When a carbon substitutional on oxygen neighboring a silicon substitutional on zirconium (C_{O}–Si_{Zr}) in baddeleyite (ZrO₂) (charge +2, on the O site with 3 Zr at 2.05 to 2.16 Å, atom: Zr with 6 O at 2.04 to 2.29 Å and 1 C at 2.44 Å, 2.2 Å from the defect) is calculated with PBEsol ΔSCF on r²SCAN geometries (remark: such values missed their lab check, which had only other elements), the ΔEB(Zr 3d) relative to the perfect crystal is -0.13 eV.